First-principles data

r²SCAN on r²SCAN+rVV10 geometries run on Si₅₂N₅₆H₁₆ supercell representing Si-rich amorphous SiN:H with 13 at% H, reaction Si-N + H2 → Si-H + H-N of one molecule with one Si-N bond, single 1.85 Å bond picked for low TS energy, attacked Si 4-fold coordinated by N, leaving N 3-fold coordinated by Si with its other bonds at 110° and 131° to this one (remark: not checked against measurements; the glass is a bond-switching model) finished: energy of the pre-reaction complex relative to the gas-phase molecule and the bare glass = -0.01 eV
ωB97X-D3(BJ) run on gaseous InF3(NCMe), name: (acetonitrile)trifluoroindium finished: zero-point vibrational energy (ZPVE) = 1.428 eV
r²SCAN ΔSCF on r²SCAN+rVV10 geometries run on bare NiAl(110), F atom (bonded to W; F-W 1.88 Å) of intact adsorbed WF6, coverage 1.08 per nm² (remark: not checked against measurements; partly dissociated, with a bond stretched by over 18%; may be in another magnetic state; at best metastable, as a reacted form is lower) finished: F 1s binding energy shift relative to F bonded to W in gas-phase WF₆ (work function of the adsorbate-free surface added) = -5.00 eV, F 1s initial-state shift vs. W-bound F in WF₆(g), adsorbate-free surface work function added = -1.74 eV, final-state contribution to the F 1s core-level shift relative to F bonded to W in gas-phase WF₆, with the work function of the adsorbate-free surface added = -3.26 eV
PBE0-D3(BJ) run on gas-phase reaction ZnF2 + H2S → ZnF(SH) + HF (remark: not checked against measurements; the reactants first form a complex; the barrier from the reactants' complex may be much higher) finished: ΔH‡ (298 K), one step, relative to separated reactants = -24.3 kJ mol⁻¹, entropic term ΔS‡ of the one-step barrier at 298 K and 1 bar, measured from separated reactants = -124 J/(mol K)
DFT-r2SCAN run on In-Ga-O in the amorphous phase (In:Ga at. ratio 1:1), O atom (bonded to 1 In and 2 Ga; 3.01 Å from the defect) at an O vacancy holding one H (charge +1; as H on metal; the missing O was bonded to 3 In and 1 Ga; nearest metals Ga at 1.9 Å, In at 2.2 Å, In at 2.5 Å, In at 2.8 Å and In at 3.2 Å) (remark: not checked against measurements; a learned potential made the glass; without the cell's charged background, about 0.2 eV higher per unit of positive charge; with the core hole its sign may differ) finished: O 1s binding energy shift without final-state effects, relative to the O average in the defect-free film = -0.34 eV, defect-induced initial-state shift in the O 1s binding energy of the same atom = 0.07 eV
r²SCAN ΔSCF on r²SCAN+rVV10 geometries run on dried a-SiO₂ with strained, exposed Si atoms and 1.4 free OH groups per nm², C atom (bonded to 3 H and N; C-N 1.50 Å) of intact adsorbed Hf(NEtMe)4, surface concentration Γ = 0.69 nm⁻² (remark: not checked against measurements; one small patch, and a learned potential made the glass; the surface is metastable, as it has a lower form; at best metastable, as a reacted form is lower) finished: ΔBE(C 1s) relative to C bonded to 3 H and 1 N in Hf(NEtMe)4(g) = 0.70 eV, initial-state component of the C 1s XPS chemical shift relative to carbon bonded to 3 H and N in gaseous tetrakis(ethylmethylamido)hafnium = 1.40 eV, contribution of final-state effects to the C 1s XPS shift relative to carbon bonded to 3 H and N in gaseous tetrakis(ethylmethylamido)hafnium = -0.70 eV
DFT-r2SCAN run on A-type lanthana, lanthanum-vacancy-assisted migration of lanthanum-site zinc, path: the lowest for long-range travel within one plane, charge -4 (remark: the pair may not be bound; a rival form or path lies close; not checked against measurements) finished: migration energy E_m at ΔV/V_0 = -1.5% (hydrostatic) = 1.441 eV, E_m at +2% biaxial (001) in-plane strain = 1.508 eV, migration energy at -1% strain under uniaxial stress along [100], most favorable orientation = 1.336 eV, migration energy at +1% strain under uniaxial stress along [100], most favorable orientation = 1.381 eV
LAK on r²SCAN geometries run on amorphous 3:2:1 indium-gallium-zinc oxide, Ga atom (bonded to 4 O; 3.75 Å from the defect) at an O vacancy holding one H (charge -1; as H on metal; the missing O was bonded to 2 In and 1 Zn; nearest metals In at 2.0 Å, Zn at 2.3 Å, In at 2.5 Å, Ga at 2.8 Å and Ga at 3.4 Å) (remark: such values missed their lab check; a learned potential made the glass; it may ionize in a larger cell; metals trap two of the electrons, and in HSE06 such forms are almost never as stable as charge +1) finished: C_Q (e²qQ/h) of ⁷¹Ga = 29.4 MHz
ωB97M(2)//PBE0-D3(BJ) run on gas-phase reaction PCl2Br → PCl2 + Br finished: bond dissociation enthalpy at 298 K = 256.3 kJ mol⁻¹
DFT-HSE06 run on V_Si near the fully strained Si₀.₇₅Ge₀.₂₅/Si(001) heterointerface, d_int = 7.6 Å in Si₀.₇₅Ge₀.₂₅ (interface #1), 1NN shell: 1 Ge, 3 Si (remark: one site in one model) finished: M_tot (spin) for charge state 0 = 0.00 Bohr magnetons, shortest distance between neighbouring atoms across the vacancy, Si-Ge, charge state 0 = 2.92 Å
PBEsol on HSE06 geometries run on 4H-silicon carbide [P6₃mc], carbon–silicon divacancy, 4H polytype, charge +1, spin 3/2, on the hexagonal site of C and the hexagonal site of Si, about C3v symmetry, nucleus: C with 3 Si at 1.84 to 1.85 Å, with the most spin, mean of 3 alike (remark: a state with opposed spins is lower; not HSE06's ground state; not a gapped ground state in this method) finished: isotropic HFCC for ¹³C = 28.1 MHz, anisotropic ¹³C HFC A_aniso (A∥ = A_iso + 2A_aniso) = 18.8 MHz, site spin magnetisation (Voronoi-cell integration) = 0.683 electrons
rev-vdW-DF2 run on MoF6 adsorbed on Mo(110) precovered with 5.3 CH3 per nm², 1.12 nm² cell finished: net Bader charge of the adsorbate = -1.93 e, Δφ on adsorption = 1.47 eV, highest harmonic vibrational frequency of the adsorbate = 600 1/cm
r²SCAN on r²SCAN+rVV10 geometries run on β-Si₃N₄(0001) surface with 6.0 NH₂ and 6.0 NH groups per nm², Cl atom (in ClH3NSi; bonded to Si) of the adsorbed product of the step N-SiHCl2* + NH3 → N-SiHCl(NH2)* + HCl (earlier: SiHCl3 binds at N-H and loses Cl as HCl), surface concentration Γ = 0.67 nm⁻² (remark: the product may have lower forms) finished: Bader charge on Cl in the ground state = -0.80 e, Bader charge of Cl with the core hole (hole charge included) = 0.01 e, adsorbate's uptake of Bader electrons in response to core ionisation (overstates the charge transfer) = 0.12
LAK on r²SCAN geometries run on amorphous 1:3:6 indium-gallium-zinc oxide, O atom (bonded to 1 In, 1 Ga and 2 Zn; 3.47 Å from the defect) at an O vacancy holding one H (charge +1; as H on metal; the missing O was bonded to 2 In, 1 Ga and 1 Zn; nearest metals In at 1.8 Å, Zn at 2.2 Å, Ga at 2.2 Å, In at 2.5 Å and Zn at 3.4 Å) (remark: such values missed their lab check; a learned potential made the glass; includes a lasting rearrangement of the glass) finished: C_Q (e²qQ/h) of ¹⁷O = -2.43 MHz
r²SCAN-D4//ωB97X-D3(BJ) run on gas-phase dissociative ionization e⁻ + SeMe(SiH3) → SeMe⁺ + SiH3 + 2 e⁻ (remark: not checked against measurements) finished: thermochemical threshold E_th(0 K) = 11.80 eV
DFT-r2SCAN run on orthorhombic Hf₀.₅Zr₀.₅O₂ thin film between (111)-oriented TiN electrodes, with 5.6 additional oxygen atoms per square nanometer, added O atom (bonded to 6 Ti at 2.12 to 2.25 Å; 1.1 Å into the electrode from the electrode's outer plane that the polarization points towards) at O on N's site (1.1 Å into the electrode from the electrode's outer plane that the polarization points towards) in a stack (remark: one small model of the interface; the oxide has a head-to-head domain wall) finished: Bader charge on O in the ground state = -1.47 e
DFT-r2SCAN run on low-density non-crystalline InGaZnO₄ (mass density 5.24 g/cm³), Zn atom (neighbours O at 1.93, 1.96, 1.96 and 2.11 Å; nearest metal Ga at 2.93 Å), sample 8, generated by quenching, no defect introduced (remark: not checked against measurements; a learned potential made the glass) finished: Zn 1s binding energy shift without final-state effects, relative to the Zn average in the defect-free film = -0.09 eV
LDA on r²SCAN+rVV10 geometries run on freestanding ZrO₂ membrane with (100) faces and 6 cation layers, derived from the polar oIII polymorph (Pca2_1), c as the polar axis, uptake of 2 H₂O per surface in a 26 Å² cell (remark: not checked against measurements; sensitive to the arrangement of H) finished: vacuum-level difference ΔE_vac between the two sides (absolute value) = 0.00 eV
harmonic transition-state theory on rev-vdW-DF2 run on elementary step *SiOC(CH₃)(CHC(CH₃)(O)) → *acac + *Si over Co(0001), acac: acetylacetonate (remark: this method missed its lab check on barriers) finished: log10 k_f(200 °C) in s⁻¹ = 8.5, log10 k_f(300 °C) in s⁻¹ = 9.2, log10 k_f(400 °C) in s⁻¹ = 9.6, log10 k_b (s⁻¹ per site, unit coverages) at 300 °C = 9.7
scalar-relativistic Hartree-Fock run on isolated neutral Cu–Rb atom pair, lowest state found, head-on (180° c.m. scattering), c.m. energies (remark: not checked against measurements) finished: distance of closest approach at 1 eV = 2.399 Å, distance of closest approach at 3 eV = 2.005 Å, distance of closest approach at 10 eV = 1.609 Å, distance of closest approach at 30 eV = 1.316 Å, distance of closest approach at 100 eV = 1.029 Å, distance of closest approach at 300 eV = 0.806 Å
PBEsol on rescaled r²SCAN geometries run on hexagonal ruthenium [P6₃/mmc], self-supporting film (orientation (10-10), thickness 0.7 nm), thickness 6 atomic layers, two Ru-terminated surfaces, each cut 0.78 Å above the underlying layer, T = 300 K, I ∥ [0001] (remark: not checked against measurements; functionals differ widely on its moments) finished: G_ball/W (ΔE_F = -0.2 eV) = 11.9 G₀/nm, G_ball/W (ΔE_F = -0.1 eV) = 11.8 G₀/nm, G_ball/W (ΔE_F = +0.1 eV) = 10.7 G₀/nm, G_ball/W (ΔE_F = +0.2 eV) = 9.77 G₀/nm
r²SCAN+rVV10 run on lone iridium adatom on suspended monolayer 1H-MoS₂ with a molybdenum monovacancy, adatom binding site, substrate supercell of 80 atoms finished: ε_HOMO relative to E_vac on the atom's side = -5.02 eV, bottom empty electronic level, measured from the vacuum level on the side where the atom sits = -4.74 eV
BEEF-vdW on rev-vdW-DF2 geometries run on pristine (101) face of TiO₂ in the anatase structure, ordered monolayer of the thiol C18H38S (R-SH → RS* + H*, R = octadecyl, H* on a surface anion) (remark: not checked against measurements; a small difference, which magnifies errors; at one density or more, protons moved, so the layer isn't quite the equation's product) finished: reaction energy ΔE_r per molecule inserted into the monolayer (from 2.58 to 3.45 molecules/nm², negative if downhill) = -1.5 eV
RPBE ΔSCF on r²SCAN+rVV10 geometries run on pristine NiSi(010) in the Pnma setting with b as the smallest lattice parameter, surface Si atom (bonded to 4 Ni and Si, and to Cl of the adsorbate; level with the adsorbate-free surface's top heavy atom; one of 3 alike) beside reacted GeCl4 (split into Cl3Ge (on Ni and Si) and Cl (on Si)), surface concentration Γ = 0.89 nm⁻² (remark: its lab check passed, but had no case like this; the thin slab distorts; the surface is metastable, as it has a lower form; other products may be lower) finished: Fermi-referenced Si 2p3/2 XPS binding energy calibrated to a single measured peak = 99.97 eV, Si 2p3/2 relative binding energy (substrate line set to zero) = 0.30 eV
transition-state theory on r²SCAN+rVV10 run on pristine Cu(111), reaction MoCl5 → MoCl5* (between the inhibitors) at a full inhibitor layer of acetic acid (bound by AcOH → C2H3O2* + ½ H2; 6.7 per nm²), less one molecule per cell,, supercell area 1.48 nm², p_gas = 10 Pa (remark: not checked against measurements; from a constrained structure, not a true saddle; the adsorbed precursor is ionized, so this holds only at about one per cell; the inhibitors move aside, over an unknown barrier; the top may be a constrained point on the way into the layer; with estimated vibrations) finished: log10 of the prefactor of the reaction from the adsorbed state in s⁻¹ at 400 °C = 12.2, log10 of the rate constant from the adsorbed state in s⁻¹ at 400 °C = 10.3
DFT (LDA) run on polar orthorhombic (Pca21) Hf₀.₅Zr₀.₅O₂ with Ca on 3.12% of the cation sites and compensating vacancies on 1.56% of the O sites, (001) thin film, in-plane biaxial strain -3%, one Zr₁₆Hf₁₅CaO₆₃ quasirandom supercell, homogeneous ferroelectric switching along the Pbcm path in which O²⁻ penetrates the cation planes (remark: the same calculation in r2SCAN+rVV10 missed its lab check; real films switch at far lower fields) finished: homogeneous-switching coercive field from the path's steepest slope, forward = 18.9 MV/cm, E_c,int from the path's maximum slope, backward direction = 21.1 MV/cm
ωB97M-V//r²SCAN+rVV10 with a CCSD(T) cluster correction run on Si(001)-(2×1)-Cl surface, reaction SiH4(g) + Cl* → SiH3* + HCl(g) (exchange with a surface group; the two bonds swap partners) at a surface Si atom, 2.36 nm² simulation cell (remark: not checked against measurements; other bonds change too) finished: reaction energy after desorption of the gaseous product, relative to the separated reactants = 0.53 eV, pre-desorption reaction energy, from separated reactants to adsorbed products = 0.64 eV
scalar-relativistic LDA run on isolated neutral Y–Tl atom pair, lowest-energy state found, with respect to the isolated atoms (remark: not checked against measurements; lacks spin-orbit coupling, which matters here) finished: interaction energy ΔE_int at 1.1 Å = 176.8 eV, interaction energy ΔE_int at 1.2 Å = 117.0 eV, interaction energy ΔE_int at 1.3 Å = 78.59 eV, interaction energy ΔE_int at 1.4 Å = 53.28 eV, interaction energy ΔE_int at 1.5 Å = 36.24 eV, interaction energy ΔE_int at 1.6 Å = 24.57 eV
transition-state theory on optB88-vdW//r²SCAN+rVV10 run on Cu₂O(100) slab with 5.6 bridge-bonded OH per nm² (native Cu oxide model), reaction O-H* + Hf(NO3)4 → O-Hf(NO3)3* + HNO3, supercell area 1.43 nm², p_gas = 10 Pa (remark: r2SCAN+rVV10 missed its lab check on sticking probabilities) finished: Arrhenius activation energy of the reaction from the adsorbed state at 250 °C = 0.38 eV, log10 of the rate constant from the adsorbed state in s⁻¹ at 250 °C = 9.6, log10 of the reverse rate constant in s⁻¹ at 250 °C = 12.5, log10 of the fraction of impinging molecules that react at 250 °C = 0.0
r²SCAN on r²SCAN+rVV10 geometries run on free-standing (011)-oriented film of polar orthorhombic HfO₂ (Pmn21, 5 cation layers thick), indexed on a 3.4 × 5.1 × 3.8 Å cell, with 4 H2O taken up on each face per 43 Å² cell, faces named by its polarization as cut (remark: not checked against measurements) finished: bulk energy of the parent phase with respect to monoclinic P21/c bulk = 125.0 meV per cation
ωB97M-V//r²SCAN+rVV10 run on α-AlF₃(01-12) at its fivefold-coordinated site, reaction Al* + 3 F* + CH3CN(g) → Al vacancy + AlF3(CH3CN)(g) at a top Al atom (originally bonded to 5 F), in-plane supercell area: 1.92 nm2 (remark: not checked against measurements) finished: ΔE_rxn per atom removed (overall reaction) = 4.06 eV
binary-encounter-Bethe (BEB) theory on Hartree-Fock orbitals with an ωB97M-V threshold run on gaseous InMe2(OPh), name: dimethyl(phenoxo)indium (remark: not checked against measurements) finished: maximum total electron-impact ionization cross section = 23.9 Å², electron ionization (EI) cross-section peak energy = 76 eV